Simulation summary

Within r2SCAN+rVV10, a short-circuited Au(001)/KNbO3(001)/Au(001) capacitor with a tetragonal P4mm film (17 cation planes thick, ending in KO, fcc Au strained to fit the film, abrupt single-domain model, at the interface that the polarization points toward) (remark: not checked against measurements) is found to have an areal density of contacts from the film's K to the electrode's Au of 31.7 per nm², a shortest length of contacts from the film's K to the electrode's Au of 2.97 Å and a mean length of contacts from the film's K to the electrode's Au of 3.65 Å.

Within r2SCAN on HSE06 geometries, N on O's site in monoclinic ZrO2 (P21/c) (charge +2, spin 1/2, on the O site with 3 Zr at a mean 2.09 Å, about C1 symmetry, nucleus: O with 4 Zr at 2.14 to 2.29 Å, 2.62 Å from the atom with the most spin) (remark: in a test radical the isotropic part was over 25% off the all-electron value) is found to have an isotropic ¹⁷O hyperfine coupling a of -3.72 MHz and an axial ¹⁷O hyperfine coupling b (A∥ = a + 2b) of -2.29 MHz.

rhombohedral (R3m) InGaZnO4 in which 6.25% of the In is replaced by W ([W] = 7.7×10²⁰ cm⁻³) (crystal with Ga and Zn in separate layers, periodic array of neutral dopants, at the undoped r2SCAN lattice, site symmetry 3m, no spin-orbit coupling) was studied in r2SCAN (remark: not checked against measurements; dopant states pin the Fermi level, so the carrier count is an estimate), where its dopant scattering potential for electrons (rms matrix element times cell volume, between states 0.60 Å⁻¹ apart and 1.09 eV from the band edge) equals 44 eV Å³.

The reaction MoO2Br* + H2 → MoHO2* + HBr on surface product of MoO2Br2 + N-H* → N-MoO2Br* + HBr on a-Si3N4 with 4.3 NH2 and 4.3 NH sites per square nanometer (1.16 nm² periodic slab, gas held at 10 Pa) was studied in transition-state theory on ωB97M-V//r2SCAN+rVV10 (remark: not checked against measurements; its edge-sharing tetrahedra may be unusually reactive; one patch of a glass that a learned potential made; the adsorbed by-product has given its proton to another atom; the precursor's own reaction is doubtful; the slab has a lower form), where its log10 of the reverse rate constant in s⁻¹ (250 °C) equals 6.4, its Arrhenius activation energy of desorption of the gaseous product (250 °C) equals 0.67 eV and its log10 of the rate constant of desorption of the gaseous product in s⁻¹ (250 °C) equals 9.1.

Within RPBE//rev-vdW-DF2, the elementary step AlBr2Cl* → AlBrCl* + Br* on the Al-terminated (110) surface of γ-TiAl (remark: this method puts whole depositions too far uphill) is found to have a reaction energy (each species adsorbed separately) of 0.01 eV.

An unsupported Ø 1.02 nm nanowire with [100] axial orientation, made of As1 Nb1 (I4_1md, #109) (16 atoms per unit cell, composition Nb8As8, T = 300 K, transport along the wire axis) was studied in PBEsol on rescaled r2SCAN geometries (remark: not checked against measurements; partly reconstructed from the ideal cut; very sensitive to the Fermi level), where its ballistic conductance equals 2.10 G₀, its ballistic conductance per cross-sectional area equals 0.202 ×10¹⁵ S/m², its ratio to the bulk's ballistic conductance per area equals 3.72, its ratio to the bulk's conductivity (at the same constant relaxation time) equals 1.19 and its share of the ballistic conductance in the majority spin channel equals 43 %.

One impact of a neutral 48 eV Ar atom on graphite cut parallel to the (0001) plane (incident along the normal, on a line that passes 0.70 Å from C at the top and 0.72 Å from C at the top, slab at 0 K) was studied in PBEsol molecular dynamics (remark: not checked against measurements; one trajectory, not a mean), where its number of the slab's bonds left broken equals 0.00.

Within r2SCAN+rVV10//rev-vdW-DF2, the reaction CH* → C* + H* on Al-terminated RuAl(100) (remark: not checked against measurements) is found to have a reaction energy (each species adsorbed separately) of 0.76 eV.

a pair of neutral Zn and Mo atoms in vacuum (lowest electronic state found, relative to the separated-atom limit) was studied in scalar-relativistic PBE0 (remark: not checked against measurements), where its interaction energy (0.7 Å apart) equals 580.1 eV, its interaction energy (0.8 Å apart) equals 339.4 eV, its interaction energy (0.9 Å apart) equals 209.1 eV, its interaction energy (1 Å apart) equals 133.2 eV, its interaction energy (1.1 Å apart) equals 86.28 eV and its interaction energy (1.2 Å apart) equals 56.43 eV.

Within ωB97M-V//ωB97X-D3(BJ), the gas-phase dissociative electron attachment e⁻ + FeOCl2 → FeOCl + Cl⁻ (remark: not checked against measurements; the double hybrid and the other functionals disagree; a ground state's spin is unsure) is found to have a thermochemical threshold energy at 0 K of -1.40 eV.

the reaction Si2H5Cl(g) → SiH3SiHCl(g) + H(g) (parent molecule: chlorodisilane) was studied in B2GP-PLYP-D3(BJ)//ωB97X-D3(BJ) (remark: not checked against measurements), where its bond dissociation energy at 0 K equals 3.67 eV.

the gas-phase reaction TiCp(NMe2)3 + NH3 → TiCp(NH2)(NMe2)2 + HNMe2 was studied in ωB97M-V//PBE0-D3(BJ) (remark: not checked against measurements; the barrier from the reactants' complex may be much higher), where its activation enthalpy at 298 K (one step, from separated reactants) equals 71.0 kJ/mol, its Gibbs energy of activation at 298 K and 1 bar (one step, from separated reactants) equals 125 kJ/mol, its Gibbs energy of activation at 500 K and 1 bar (one step, from separated reactants) equals 160 kJ/mol and its Gibbs energy of activation at 700 K and 1 bar (one step, from separated reactants) equals 194 kJ/mol.

polar orthorhombic (Pca21) Hf0.5Zr0.5O2 with Ge on 6.25% of the cation sites ((001) film, in-plane biaxial strain 0%, a single quasi-random Hf15Zr15Ge2O64 configuration) was studied in PBEsol (remark: not checked against measurements), where its calculated band gap (counting any defect levels) equals 3.73 eV.

Within HSE06, wz-Al0.83Sc0.17N with a cation-site Gd concentration of 2.08% (zero stress, one Al39Sc8GdN48 special quasirandom structure (SQS), single-domain) (remark: not checked against measurements) is found to have a piezoelectric constant e33 of 1.95 C/m², a piezoelectric constant e31 of -0.66 C/m², a piezoelectric constant e15 of -0.31 C/m² and a piezoelectric constant e31,f of a clamped film of -1.54 C/m².

Within LAK on r2SCAN geometries, an O atom (bonded to 1 In and 2 Ga; 2.92 Å from the defect) at an O vacancy (charge 0; the missing O was bonded to 1 In and 2 Ga; nearest metals Ga at 1.5 Å, Ga at 1.5 Å, In at 2.3 Å, Ga at 2.7 Å and Ga at 3.5 Å) in amorphous In-Ga-Zn oxide (In:Ga:Zn = 2:3:1) (remark: such values missed their lab check; a learned potential made the glass) is found to have a quadrupole coupling C_Q of ¹⁷O of 5.21 MHz.

Within HSE06 (partly with r2SCAN force constants) + T-matrix and Boltzmann transport, a tin-on-indium substitution (Sn_In) in As1 In1 (q = +1, defect density 1×10²⁰ cm⁻³, without phonon-carrier scattering) (remark: the same calculation in r2SCAN missed its lab check on dopants that give free carriers; the defect's scattering is probably a little low) is found to have a lattice thermal conductivity at 200 K of 40.5 W/(m K), a lattice thermal conductivity at 400 K of 18.0 W/(m K) and a lattice thermal conductivity at 600 K of 11.0 W/(m K).